According to r²SCAN, Sc₂Au₄ZnGa (101̄0) (space group R3̄m) (5.3 Å thick film) has a mean nearest-neighbour (NN) spacing of 2.648 angstrom, a slab thickness d between the centres of the outermost atoms of 3.900 angstrom and a separation of the closest pair of atoms of 2.619 angstrom. According to PBEsol, Co substituting for Pd in PdNi4AlP (space group P4/mmm) (1 in 4) (remark: doubtful: the average over energy may be far from the value at the Fermi level itself, and can even change the other way) has a DOS within ~0.4 eV of EF of 0.453 states/eV per atom. At the r²SCAN level, a Ge_P center in In₃PSb₂ (space group P3̄m1) (substitution level 1/4) shows a cell length a of 4.108 angstrom, a c of 10.62 angstrom, an average of the 6 shortest interatomic distances from the doping site of 2.837 angstrom and an atomic volume change ΔΩ/Ω0 of 0.906 %. According to r²SCAN, V₂OH₄ (space group C2/m) has an average volume per atom of 7.0 Å³/atom.